First-principles data

## SiO2 glass with six Si atoms per OH group (represented by Si36O75H6), one He atom, static geometry at the minimum-energy site of one simulation cell, centre 2.94 Å from the closest atom of the guest-free glass, closest contact He···O = 2.96 Å
r²SCAN+rVV10 results
remark: the glass is a bond-switching model
helium partial charge from Bader analysis: -0.01 e
greatest distance moved by any atom of the glass: 0.03 Å
E_strain (glass): 0.00 eV

## amorphous silicon oxycarbide with 9% C and no H (modelled as Si42C10O64), one He atom, at one cell's bottleneck, in a ring of 6 Si, 1 C and 5 O atoms, centred 1.78 Å from the nearest atom of the undisturbed glass, closest contact He to O 2.16 Å, at the transition state
r²SCAN+rVV10 results
remark: the glass is a bond-switching model
helium partial charge from Bader analysis: -0.02 e
greatest distance moved by any atom of the glass: 0.39 Å
E_strain (glass): 0.21 eV

## a-SiCN:H with 21 at.% H (modeled as Si46N32C26H28), one He atom, transition state at the bottleneck of one simulation cell, in a ring of 10 Si, 6 C and 4 N atoms, centered 1.73 Å from the nearest atom of the unperturbed glass, shortest contact He–H 1.93 Å
r²SCAN+rVV10 results
remark: the glass is a bond-switching model
helium partial charge from Bader analysis: -0.02 e
greatest distance moved by any atom of the glass: 0.23 Å
E_strain (glass): 0.04 eV

## a-HfAl2O5, one He atom, static geometry at the minimum-energy site of one simulation cell, centre 2.24 Å from the closest atom of the guest-free glass, closest contact He···O = 2.31 Å
r²SCAN+rVV10 results
remark: a learned potential made the glass
helium partial charge from Bader analysis: -0.04 e
greatest distance moved by any atom of the glass: 0.15 Å
E_strain (glass): 0.05 eV

## organosilicate glass (SiCOH) with CH3/Si = 1/3 (Si30C10O55H30 model), one He atom, guest at the saddle point, in the migration bottleneck of one glass model, centred 1.97 Å from the nearest atom before gas insertion, tightest contact He to H 2.14 Å
r²SCAN+rVV10 results
remark: the glass is a bond-switching model; what the saddle joins is unconfirmed; the top is approximate, as no saddle converged
helium partial charge from Bader analysis: -0.02 e
greatest distance moved by any atom of the glass: 0.24 Å
E_strain (glass): 0.03 eV

## Mo (molybdenum) [Im-3m], interstitial He atom, lowest-energy site, He coordinated by 4 Mo
r2SCAN results
net Bader charge of helium: -0.19 e
He Bader volume: 3.4 Å3

## amorphous Zr2Al2O7, one He atom, at one cell's lowest site, centred 2.18 Å from the nearest atom of the undisturbed glass, closest contact He to O 2.32 Å, at rest
r²SCAN+rVV10 results
remark: a learned potential made the glass
helium partial charge from Bader analysis: -0.04 e
greatest distance moved by any atom of the glass: 0.15 Å
E_strain (glass): 0.06 eV

## Al (aluminum) [Fm-3m], cleavage along a (111) plane decorated with He interstitials, Γ_He = 3.63 nm⁻² (1 per 4 primitive 2D cells), cell charge q = 0, cleavage between atomic planes spaced by 2.30 Å, pre-cleavage state with He in the host
r2SCAN results
remark: the guests by themselves already part the crystal
net Bader charge of helium: -0.14 e
minimum He-Al distance: 1.955 Å
expansion perpendicular to the sheet: 1.38 Å

## a-Si3N4, one He atom, static geometry at the minimum-energy site of one simulation cell, centre 2.7 Å from the closest atom of the guest-free glass, closest contact He···N = 2.71 Å
r²SCAN+rVV10 results
remark: a learned potential made the glass
helium partial charge from Bader analysis: -0.03 e
greatest distance moved by any atom of the glass: 0.01 Å
E_strain (glass): 0.00 eV

## amorphous organosilicate dielectric (SiCOH) averaging 0.67 methyl groups per silicon atom (simulated as Si27C18O45H54), one He atom, transition-state geometry, bottleneck of one supercell, Si13O13 ring, centered 1.48 Å from the nearest atom of the pristine host, shortest guest–host distance 2.21 Å for He···H
r²SCAN+rVV10 results
remark: the glass is a bond-switching model
helium partial charge from Bader analysis: -0.01 e
greatest distance moved by any atom of the glass: 1.31 Å
E_strain (glass): 0.11 eV

## CuAl2 (copper dialuminide) [I4/mcm], He hopping between interstitial positions, highest saddle point along the three-dimensional migration path, He adjacent to 4 Al and 2 Cu
r2SCAN results
net Bader charge of helium: -0.20 e
He Bader volume: 5.0 Å3

## amorphous SiOCN with 11% H (modelled as Si40O40N18C10H14), one He atom, at one cell's lowest site, centred 2.85 Å from the nearest atom of the undisturbed glass, closest contact He to H 2.84 Å, at rest
r²SCAN+rVV10 results
remark: the glass is a bond-switching model
helium partial charge from Bader analysis: -0.01 e
greatest distance moved by any atom of the glass: 0.01 Å
E_strain (glass): 0.00 eV

## a-Si4O5N2, one He atom, static geometry at the minimum-energy site of one simulation cell, centre 2.82 Å from the closest atom of the guest-free glass, closest contact He···O = 2.83 Å
r²SCAN+rVV10 results
remark: a learned potential made the glass
helium partial charge from Bader analysis: -0.01 e
greatest distance moved by any atom of the glass: 0.01 Å
E_strain (glass): 0.00 eV

## organosilicate glass (SiCOH) with one methyl group to each Si (modelled as Si22C22O33H66), one He atom, at one cell's lowest site, centred 2.59 Å from the nearest atom of the undisturbed glass, closest contact He to H 2.63 Å, at rest
r²SCAN+rVV10 results
remark: the glass is a bond-switching model
helium partial charge from Bader analysis: -0.01 e
greatest distance moved by any atom of the glass: 0.09 Å
E_strain (glass): 0.00 eV

## Os (osmium) [P6_3/mmc], helium interstitial at the I_2 intrinsic stacking fault on the (0001) plane
r2SCAN results
net atomic charge of He from Bader analysis, lowest-energy site in the fault: -0.13 e
d_min(He–X) at the minimum-energy site in the fault, X = any neighbouring atom: 1.698 Å
helium Bader net charge away from the fault (bulk-like site): -0.12 e
d_NN(He) far from the fault: 1.778 Å
ΔV_rel at a site remote from the fault plane: 6.0 Å3

## amorphous SiBCN with 8% H (modelled as Si28B24N54C8H10), one He atom, at one cell's lowest site, centred 3.08 Å from the nearest atom of the undisturbed glass, closest contact He to H 3.08 Å, at rest
r²SCAN+rVV10 results
remark: the glass is a bond-switching model
helium partial charge from Bader analysis: -0.01 e
greatest distance moved by any atom of the glass: 0.01 Å
E_strain (glass): 0.00 eV

## W (tungsten) [Im-3m], He at a vacancy trap site, nearest neighbors of He: 14 W
r2SCAN results
net Bader charge of helium: -0.12 e
He Bader volume: 5.2 Å3

## a-SiO2, one He atom, static geometry at the minimum-energy site of one simulation cell, centre 3.05 Å from the closest atom of the guest-free glass, closest contact He···O = 3.05 Å
r²SCAN+rVV10 results
remark: a learned potential made the glass
helium partial charge from Bader analysis: -0.01 e
greatest distance moved by any atom of the glass: 0.01 Å
E_strain (glass): 0.00 eV

## Al3Sc (scandium trialuminide) [Pm-3m], helium trapped by the aluminum vacancy, He coordination: 8 Al + 4 Sc
r2SCAN results
net Bader charge of helium: -0.12 e
He Bader volume: 6.6 Å3

## Rh [Fm-3m], interstitial He, another low site, He next to 4 Rh, 1.65 Å from the nearest ideal Rh site
r2SCAN results
net Bader charge of helium: -0.10 e
He Bader volume: 3.2 Å3

## SiC [F-43m], interstitial He at the intrinsic stacking fault on (111), charge 0
r²SCAN (VASP) results
net atomic charge of He from Bader analysis, lowest-energy site in the fault: -0.1 e
minimum He–Si separation for the most stable site within the fault: 2.012 Å
helium Bader net charge away from the fault (bulk-like site): -0.1 e
distance from He to its nearest Si neighbor in the bulk-like region far from the fault: 1.943 Å
ΔV_rel at a site remote from the fault plane: 3.8 Å3

## amorphous fluorinated silicon oxide (SiOF) with 7 at.% fluorine (simulation cell Si36F8O68), one He atom, static geometry at the minimum-energy site of one simulation cell, centre 3.16 Å from the closest atom of the guest-free glass, closest contact He···O = 3.16 Å
r²SCAN+rVV10 results
remark: the glass is a bond-switching model
helium partial charge from Bader analysis: -0.01 e
greatest distance moved by any atom of the glass: 0.01 Å
E_strain (glass): 0.00 eV

## a-TiO2, one He atom, static geometry at the minimum-energy site of one simulation cell, centre 2.58 Å from the closest atom of the guest-free glass, closest contact He···O = 2.62 Å
r²SCAN+rVV10 results
remark: a learned potential made the glass
helium partial charge from Bader analysis: -0.02 e
greatest distance moved by any atom of the glass: 0.04 Å
E_strain (glass): 0.00 eV

## hydrogenated amorphous silicon carbide (SiC:H) with 42% H (modelled as Si40C44H60), one He atom, at one cell's lowest site, centred 2.31 Å from the nearest atom of the undisturbed glass, closest contact He to H 2.35 Å, at rest
r²SCAN+rVV10 results
remark: the glass is a bond-switching model
helium partial charge from Bader analysis: -0.02 e
greatest distance moved by any atom of the glass: 0.08 Å
E_strain (glass): 0.00 eV

## hydrogenated amorphous silicon nitride (SiN:H) with 20% H (modelled as Si44N62H26), one He atom, at one cell's bottleneck, in a ring of 6 Si and 6 N atoms, centred 1.65 Å from the nearest atom of the undisturbed glass, closest contact He to H 1.76 Å, at the transition state
r²SCAN+rVV10 results
remark: the glass is a bond-switching model
helium partial charge from Bader analysis: -0.04 e
greatest distance moved by any atom of the glass: 0.33 Å
E_strain (glass): 0.24 eV

## a-HfSiO4, one He atom, static geometry at the minimum-energy site of one simulation cell, centre 2.76 Å from the closest atom of the guest-free glass, closest contact He···O = 2.76 Å
r²SCAN+rVV10 results
remark: a learned potential made the glass
helium partial charge from Bader analysis: -0.01 e
greatest distance moved by any atom of the glass: 0.02 Å
E_strain (glass): 0.00 eV

## a-Al3O3N, one He atom, saddle-point configuration at one model cell's migration bottleneck, inside a ring containing 5 Al, 1 N and 4 O, centre 1.67 Å from the nearest atom of the guest-free glass, minimum guest–host distance 2.00 Å (He–O)
r²SCAN+rVV10 results
remark: a learned potential made the glass
helium partial charge from Bader analysis: -0.06 e
greatest distance moved by any atom of the glass: 0.43 Å
E_strain (glass): 0.44 eV

## AlSb [F-43m], interstitial He at the intrinsic stacking fault on (111), charge 0
r²SCAN (VASP) results
net atomic charge of He from Bader analysis, lowest-energy site in the fault: -0.1 e
minimum He–Al separation for the most stable site within the fault: 2.814 Å
helium Bader net charge away from the fault (bulk-like site): -0.1 e
distance from He to its nearest Al neighbor in the bulk-like region far from the fault: 2.715 Å
ΔV_rel at a site remote from the fault plane: 3.5 Å3